We ran PET-MAD-S 1.6+D3(BJ) (machine-learned potential) on ordered InTe0.5Se0.25S0.25 (Cm, monoclinic) and found that its shear modulus (Hill average) is 14.88 GPa, its Young's modulus (Hill average) is 37.91 GPa and its Poisson's ratio (Hill average) is 0.273.